Calculations on a Pca2_1 ZrO2 (001) slab in vacuum (6 cation layers) (polar axis along c, under +3% biaxial strain, 1 OH⁻ adsorbed on the positive surface and 1 H⁺ on the negative surface per 28 Å² cell) with HSE06 on r2SCAN+rVV10 geometries (remark: this method missed its lab check; sensitive to the arrangement of H; the k-mesh can miss a band edge) yield a bulk-referenced ionization potential of the positively polarized surface of 7.54 eV and an ionization energy (IE) from the bulk VBM at the face with negative polarization charge of 7.00 eV. With rev-vdW-DF2, we obtain for the splitting of Al(C2H5)F2* into AlF2* and C2H5* on the Al3Ta(110) surface with aluminum as the outermost layer an aluminum-carbon distance in the activated complex (bond being broken) of 3.10 Å, a magnitude of the imaginary vibrational wavenumber at the saddle point, slab kept rigid of 58 cm⁻¹, a net adsorbate charge at the transition state from Bader analysis of -1.18 e and a ZPE correction to the forward barrier of -0.03 eV. With harmonic transition-state theory on rev-vdW-DF2, we obtain for the reaction AlH(N(CH3)2)* → AlH* + N(CH3)2* on Al/Co-terminated CoAl(110) (remark: this method missed its lab check on barriers) a log10 of the rate constant of the forward reaction in s⁻¹ at 200 °C of -1.8, a log10 of the rate constant of the forward reaction in s⁻¹ at 300 °C of 0.5, a log10 of the rate constant of the forward reaction in s⁻¹ at 400 °C of 2.1 and a log10(k_rev/s⁻¹) at 300 °C, per site at unit coverages of 8.3. With HSE06 (partly with r2SCAN force constants) + T-matrix and Boltzmann transport, we obtain for the point defect S_C in diamond (carbon) (neutral defects at 1e20 cm⁻³) (remark: the same calculation in r2SCAN missed its lab check; from a small supercell, whose images affect the defect strongly; the force constants are rough) a decrease in the lattice contribution to the thermal conductivity at 300 K of 80 % and a thermal resistivity increment ΔW (300 K) of 1.5 m K/kW. Calculations on Zr on Ta's site in Ta (Im-3m) with DFT (PBEsol) (remark: this method missed its lab check) yield a ΔE^f (hydrostatic, ΔV/V0 = -1.5%) of 67 meV, a ΔE^f (hydrostatic, ΔV/V0 = +1.5%) of -68 meV, a change in defect formation energy at -2% biaxial strain in the (110) plane of 79 meV, a change in defect formation energy at +2% biaxial strain in the (110) plane of -93 meV, a ΔEf at -1% strain under uniaxial stress along [100] of 12 meV and a ΔEf at +1% strain under uniaxial stress along [100] of -12 meV. Calculations on the gas-phase DI channel e⁻ + MoF5(NH2) → 2e⁻ + MoF4(NH2)⁺ + F with B2GP-PLYP-D3(BJ)//ωB97X-D3(BJ) (remark: not checked against measurements) yield a thermochemical threshold at 0 K of 12.61 eV. With r2SCAN-D4//ωB97X-D3(BJ), we obtain for the gas-phase ion-pair formation e⁻ + TiCpF → TiCp⁺ + F⁻ + e⁻ (remark: not checked against measurements) a thermochemical threshold at 0 K of 9.03 eV. Calculations on the complexation equilibrium [Co(H2O)6]²⁺ + Cl⁻ ⇌ [CoCl(H2O)5]⁺ + H2O in water with LC-ωPBE-D3(BJ)/SMD//B3LYP-D4 with no outer waters (remark: the same calculation in ωB97M-V/SMD missed its lab check; the method's mean absolute error on like measurements is 8.8 log units) yield a log10 of the association constant at 25 °C of 8.0. Calculations on CuBaAs (P6_3/mmc) (r2SCAN-optimized geometry) with r2SCAN meta-GGA (remark: without dispersion, so weakly bound layers or chains may lie too far apart; its Fermi surface is small, so slight doping could change this greatly; it has a gap, or nearly one, in some functional, so may be no metal) yield a vF (Fermi-surface average) of 3.47 ×10⁵ m/s. With RPBE//r2SCAN+rVV10, we obtain for the reaction O-Hf(NEtMe)3* + MeNH2 → O-Hf(NHMe)(NEtMe)2* + HNEtMe (co-reactant's ligand exchange; following O-H* + Hf(NEtMe)4 → O-Hf(NEtMe)3* + HNEtMe; the grafted Hf is bonded to one O and one OH of the surface) on α-cristobalite SiO2(101) terminated by 4.9 non-geminal single silanol groups per nm² (cell cross-section 1.63 nm² parallel to the surface) (remark: r2SCAN+rVV10 missed its lab check on barriers; a barrierless path may exist; a lower path may exist) an activation energy with respect to the adsorbed reactant of 1.04 eV and an ETS − E(separated reactants) of 0.72 eV. With r2SCAN-D4//ωB97X-D3(BJ), we obtain for the electron-induced heterolytic cleavage HSO2 → S(O)H⁺ + O⁻ in the gas phase (remark: not checked against measurements) a thermochemical threshold at 0 K of 12.78 eV. Calculations on a regular In-O bond near the interface of amorphous Al2O3 on amorphous InGaZnO4 (3.3 Å into the amorphous InGaZnO4 from interface 2, total charge 0, reaction: In-O + HF → In-F + H-O) with HSE06 hybrid DFT (remark: one path at one site in one model; the start was held apart, and is no minimum; the start is hardly a minimum; the path dips below its start; not checked against measurements) yield an energy change from the isolated neutral site and gaseous HF to the initial state of 0.19 eV. With ωB97X-D3(BJ), we obtain for gaseous PH2(SH) (name: (sulfanyl)phosphine) a phosphorus–hydrogen distance (centre to ligand) of 1.414 Å, a d(P–S) of 2.110 Å, a H–P–H angle of 94 ° and an angle H-P-S of 98 °. Calculations on CdPd5Se (P4/mmm) (r2SCAN-optimized geometry) with LAK yield a vF (Fermi-surface average) of 5.11 ×10⁵ m/s. Calculations on the gas-phase ion-pair formation e⁻ + SiOF2 → SiF2⁺ + O⁻ + e⁻ with B2GP-PLYP-D3(BJ)//ωB97X-D3(BJ) (remark: not checked against measurements) yield a thermochemical threshold at 0 K of 14.49 eV. Calculations on the reaction Ru(EtCp)(NC4H4) → C11H12NRu* + H* (by C-H scission; Ru(EtCp)(NC4H4) = (ethylcyclopentadienyl)(pyrrolyl)ruthenium) on bare Cu(111) slab (surface cell area 0.88 nm², p = 10 Pa) with transition-state theory on rev-vdW-DF2//r2SCAN+rVV10 (remark: this method missed its lab check on sticking probabilities; a lower, reacted state exists; assumes that the H is carried off; crowded by its periodic images; with estimated vibrations) yield a log10 of the net rate per site in s⁻¹ at 150 °C, ignoring competing reactions of -5.6, a log10 of the net rate per site in s⁻¹ at 250 °C, ignoring competing reactions of -4.1, a log10 of the net rate per site in s⁻¹ at 350 °C, ignoring competing reactions of -3.5 and a log10 of the net rate per site in s⁻¹ at 450 °C, ignoring competing reactions of -3.0. Calculations on osmium dioxide (Pa-3) (r2SCAN-optimized geometry) with HSE06 + Boltzmann transport with a constant relaxation time (remark: the same calculation in r2SCAN missed its lab check on Hall coefficients for a constant mean free path) yield an ordinary RH at 295 K (low-field limit, negative if electron-like) of 2.52 ×10⁻¹⁰ m³/C. With r2SCAN + SOC + Boltzmann transport with a constant mean free path, we obtain for CaIr3Si7 (R-3c) (r2SCAN structure) (remark: the same calculation in r2SCAN missed its lab check) a single-band carrier concentration at 295 K from the absolute value of the mean RH of 1.52 ×10²² cm⁻³ and a Hall mobility per nm of mean free path at 295 K of 1.17 cm²/Vs. With transition-state theory on HSE06-D3(BJ)//r2SCAN+rVV10, we obtain for MoO2Cl2 adsorbed on a full inhibitor layer of butanethiol (bound by BuSH + OH* → C4H9S* + H2O; 3.3 per nm²), less one molecule per cell, on amorphous HfO2 with 6.7 OH per nm² (1.19 nm² cell, gas at 10 Pa) (remark: not checked against measurements; one patch of a glass that a learned potential made; with estimated vibrations) a log10 of the equilibrium fractional coverage by the intact molecule at 400 °C, ignoring reactions of -4.0. When Si3N4 (P63/m) is measured, a = 7.607, c = 2.911 Å (β). With HSE06 (as a correction to r2SCAN forces), we obtain for β-silicon nitride (P6_3/m) a lattice parameter along the a axis of 7.598 Å and a c-axis length of 2.902 Å. With harmonic transition-state theory on optB88-vdW//rev-vdW-DF2, we obtain for the surface reaction MoO2F2_ads → MoO2F_ads + F_ads on single-crystal Mo(111) (remark: the same calculation in rev-vdW-DF2 missed its lab check on barriers; no saddle, as the path falls straight to the products) a log10 of the rate constant of the forward reaction in s⁻¹ at 200 °C of 10.3, a log10 of the rate constant of the forward reaction in s⁻¹ at 300 °C of 10.8, a log10 of the rate constant of the forward reaction in s⁻¹ at 400 °C of 11.1, a log10(k_rev/s⁻¹) at 300 °C, per site at unit coverages of 6.8 and a log10 of the reactive sticking probability at 300 °C of 0.0. With r2SCAN+rVV10, we obtain for the reaction Ru(EtCp)2 → C14H17Ru* + H* (by C-H scission; Ru(EtCp)2 = bis(ethylcyclopentadienyl)ruthenium) at a full inhibitor layer of bis(dimethylamino)dimethylsilane (bound by SiMe2(NMe2)2 → SiC6H17N2* + ½ H2; 1.9 per nm²), less one molecule per cell, on bare Ru(0001) (1.57 nm² cell) (remark: an unconfirmed saddle) a transition-state Bader charge of the reacting Ru atom of 0.07 e, a transition-state Bader charge of the reacting C atom of -0.32 e and a transition-state Bader charge of the reacting H atom of -0.03 e. Calculations on substitutional Al on the Mo site in freestanding 2H-MoTe2 monolayer with HSE06 hybrid DFT (remark: may be a broken-symmetry spin state; such sites, shapes and spins missed their lab check) yield a total spin moment, charge state -2 of 1 μ_B. With r2SCAN+rVV10, we obtain for a free-standing (101) film of 8 cation layers cut from polar orthorhombic (Pca21) Hf0.5Zr0.5O2 (polar axis c, Hf and Zr in alternate planes, with 4 H2O taken up on each face per 37 Å² cell) (remark: not checked against measurements; it may have no barrier to the lower form; only metastable) an average cation Bader charge in cation layer 7 (counted from the positive polar surface) of 2.68 e and an average cation Bader charge in cation layer 8 (counted from the positive polar surface) of 2.70 e. Calculations on an In atom (neighbours O at 2.07, 2.13, 2.16, 2.29, 2.34, 2.35 and 2.63 Å; nearest metal In at 3.20 Å; 5.88 Å from the defect) at an O vacancy (charge +1; the missing O was bonded to 2 In, 1 Ga and 1 Zn; nearest metals Zn at 1.6 Å, In at 1.9 Å, In at 2.4 Å, Ga at 2.6 Å and Ga at 3.7 Å) in non-crystalline In–Ga–Zn oxide with [In]:[Ga]:[Zn] = 2:3:1 with r2SCAN meta-GGA (remark: a learned potential made the glass; it may ionize in a larger cell; this form is never the stable one in HSE06) yield a l = 0 component of the spin population in the atom's PAW augmentation sphere of 0.003 electrons, an α minus β p-electron population in the atom's PAW sphere of 0.001 electrons and a d-projected spin population within the atomic PAW sphere of 0.000 electrons. With optB88-vdW//rev-vdW-DF2, we obtain for an adlayer of MoCp on Mo/N-terminated β-Mo2N(001) (1.08 nm² of surface per periodic cell) (remark: not checked against measurements; lies above a mixture of thinner and denser layers in rev-vdW-DF2) an adlayer formation energy per adsorbate at 1.9/nm², with bulk Mo, gaseous CH4 and gaseous H2 as reference states of 4.76 eV. With r2SCAN-D4//ωB97X-D3(BJ), we obtain for the product complex of the gas-phase abstraction Pt(CH3)2(cod) + OH → Pt(cyclo[CH2CH2CHCHCH2CHCHCH])(CH3)2 + H2O (doublet; cod: 1,5-cyclooctadiene) (remark: not checked against measurements) an enthalpy relative to the separated reactants at 298 K of -150.9 kJ/mol. With r2SCAN meta-GGA, we obtain for C on O's site next to Cl on O's site in beta-Ga2O3 (C2/m) (charge -1, on the O site with 4 Ga at 1.87 to 2.07 Å and the O site with 3 Ga at 1.84 to 1.94 Å) an avg. Bader charge (2 O sites, 3.8 Å from defect center) of -1.30 e, an avg. Bader charge (2 O sites, 3.9 Å from defect center) of -1.31 e and a Bader charge on a single O atom at 4.4 Å from the defect centre of -1.30 e. With PBEsol ΔSCF on r2SCAN+rVV10 geometries, we obtain for a Ga atom (in C2H6Ga; bonded to 2 C, and to Si of the surface) of the adsorbed product of the step Si-H* + GaMe3 → Si-GaMe2* + CH4 on H-terminated Si(100)-(2×1) (one H per dimer atom) (θ = 0.85 nm⁻²) (remark: its lab check passed, but had no case like this; its calibration, in a metal, may not carry over; the product may have lower forms) an EB(Ga 2p3/2) (adsorbate-free surface E_vac = 0, calibrated to one experimental line) of 1121.68 eV. Calculations on AlPd(201) surface (P2_13) (outer planes as cut: Pd/Pd/Pd/Pd at depths of 0.0/0.2/0.6/0.8 Å) with RPBE//rev-vdW-DF2 (remark: not checked against measurements) yield a surface formation energy (at mid-range chemical potentials) of 1.6 J/m2. With HSE06 ΔSCF on r2SCAN geometries, we obtain for the metal atom (of those within 4 Å) whose 1s level changes most at interstitial H (charge +1) in amorphous In-Ga oxide (In:Ga = 1:2) (remark: not checked against measurements; a learned potential made the glass; without the cell's charged background, about 0.2 eV higher per unit of positive charge; some sites include a lasting rearrangement of the glass) a Ga 2p binding energy minus its mean value in the defect-free film (averaged over 7 Ga sites) of 0.17 eV, a minimum Ga 2p core-level binding-energy shift over 7 Ga sites (relative to the Ga mean in the defect-free film) of -0.17 eV and a Ga 2p binding energy minus its mean over Ga atoms in the defect-free film, highest of 7 sites where the atom in question is Ga of 0.44 eV. With r2SCAN meta-GGA, we obtain for a Ga atom (bonded to 4 O; 3.80 Å from the defect) at an O vacancy holding one H (charge +1; as H on metal; the missing O was bonded to 1 In, 1 Ga and 1 Zn; nearest metals In at 2.1 Å, Zn at 2.4 Å, Ga at 3.3 Å, In at 3.5 Å and Zn at 3.7 Å) in low-density a-InGaZnO4 model with ρ = 5.24 g·cm⁻³ (remark: such values missed their lab check; a learned potential made the glass; includes a lasting rearrangement of the glass; the sign means little, as η is near 1) a ⁷¹Ga quadrupolar coupling constant C_Q of -13.0 MHz and an asymmetry parameter of the nuclear quadrupole interaction of 0.93.